Calculations on a (110)-oriented CoCuAl surface [F-43m] (thickness t = 7.8 Å) with PBE yield a workfunction of 4.1 eV.

Calculations on a (110)-oriented rock-salt hafnium(III) nitride surface (thickness t = 11.3 Å) with PBE yield a workfunction of 3.7 eV. When HfN (Fm-3m) is measured, the work function is 3.7 eV.